## MoO2Br2* → MoO2Br* + Br* on Mo(321) precovered with 7.2 CO/nm², 1.11 nm² of surface per periodic cell
harmonic transition-state theory on r2SCAN+rVV10//rev-vdW-DF2 results
remark: the same calculation in rev-vdW-DF2 missed its lab check on clean surfaces' barriers; the layer rearranges into a higher form than its reference, and a lower one may exist; it may split as it lands; the saddle has no imaginary mode on a rigid slab; may be too fast, as any rise to the separated fragments isn't counted
log10 of the forward rate constant in s⁻¹ (200 °C): 6.9
log10 of the forward rate constant in s⁻¹ (300 °C): 7.9
log10 of the forward rate constant in s⁻¹ (400 °C): 8.6